Compound, System, Theory, Remark, Result
TiN(100) (clean surface), "reaction Si2Cl6 → SiCl3* + SiCl3* at a full inhibitor layer of aniline (bound by aniline → C6H6N* + ½ H2; 4.5 per nm²), slab cell with a surface area of 1.78 nm²", optB88-vdW//r2SCAN+rVV10, "not checked against measurements; a higher saddle may lie on the way; its electronic state is in doubt; other bonds change too; the inhibitors move aside, over an unknown barrier", activation barrier (from the adsorbed state) 2.87 eV
pristine Ru(0001), "reaction C5H7N2* + H2 → IMe + H* at a full inhibitor layer of 1,3-dimethylimidazol-2-ylidene (bound by IMe → C5H7N2* + ½ H2; 3.8 per nm²), slab cell with a surface area of 1.57 nm²", rev-vdW-DF2//r2SCAN+rVV10, r2SCAN+rVV10 missed its lab check on layers' densities and losses; a barrierless path may exist; the saddle may be that of another motion, activation barrier (from the adsorbed state) 0.49 eV; transition-state energy (relative to the separated reactants) 0.43 eV; largest barrier from a minimum on the path itself 0.57 eV
dimerized Si(100)-(2×1) slab bearing one NH2 per dimer along one side of the row and one H per dimer along the other, "reaction N-H* + Hf(MeCp)2Me(OMe) → N-Hf(MeCp)2Me* + MeOH (Hf(MeCp)2Me(OMe) = methoxo(methyl)bis(methylcyclopentadienyl)hafnium), slab cell with a surface area of 1.18 nm²", optB88-vdW//r2SCAN+rVV10, r2SCAN+rVV10 missed its lab check on barriers; a lower path may exist; crowded by its periodic images, activation barrier (from the adsorbed state) 1.13 eV
"β-Si3N4(0001) with 6.0 OH and 6.0 NH per nm², carrying the product of O-H* + Ru(cymene)(chd) → O-Ru(cymene)(chd·H)*", "reaction Ru(cymene)(chd·H)* + H2 → RuH(cymene)(chd·H)* + H* (with that H on an atom that held the fragment), slab cell with a surface area of 1.50 nm²", r2SCAN+rVV10, not checked against measurements; a lower path may exist; the slab has a lower form, activation barrier (from the adsorbed state) 1.16 eV; transition-state energy (relative to the separated reactants) 1.08 eV
amorphous HfO2 surface with an OH density of 6.7 nm⁻², "reaction O-H* + acetone → O-(acetone·H)*, slab cell with a surface area of 1.19 nm²", r2SCAN+rVV10, this method missed its lab check on barriers; a lower path may exist; one patch of a glass that a learned potential made, activation barrier (from the adsorbed state) 0.92 eV; transition-state energy (relative to the separated reactants) -0.14 eV
α-cristobalite SiO2(101) with 4.9 OCH3 per nm², "reaction MoOCl4 → MoOCl4* (with its Mo=O added across a bond of the surface's Si, which opens), 1.63 nm² cell", ωB97M-V//r2SCAN+rVV10, r2SCAN+rVV10 missed its lab check on barriers, activation barrier (from the adsorbed state) 3.35 eV; transition-state energy (relative to the separated reactants) 2.54 eV